compound  symmetry  system  method  result
Ba2NbMoO6  No. 225  substitutional Sc on the Mo site (Sc_Mo), 1 out of 4  GGA-PBEsol  density of electronic states g(E) within roughly 0.4 eV on either side of the Fermi level 0.273 states/eV per atom; spin polarisation in the vicinity of the Fermi level 17.51 %; total spin magnetic moment of the cell 4.771 Bohr magnetons; largest local magnetic moment (spin contribution) 0.817 Bohr magnetons
SnPtS3Te  No. 8  -  MS-B86bl  density of electronic states g(E) within roughly 0.4 eV on either side of the Fermi level 0.136 states/eV per atom